Computed values

Q: What does HSE06 give for Cu on Sn's site in rutile SnO2 (P42/mnm) (charge 0, spin 3/2, about C2v symmetry, nucleus: Sn with 6 O at 2.05 to 2.08 Å, 3.58 Å from the atom with the most spin, mean of 2 alike) (remark: the ground state is unsure; the isotropic part lacks core polarization)?
A: The principal ¹¹⁹Sn hyperfine coupling constant of smallest magnitude is 10.6 MHz, the intermediate-magnitude principal value of the ¹¹⁹Sn hyperfine tensor is 16.2 MHz and the largest-magnitude principal value of the ¹¹⁹Sn hyperfine tensor is 16.2 MHz.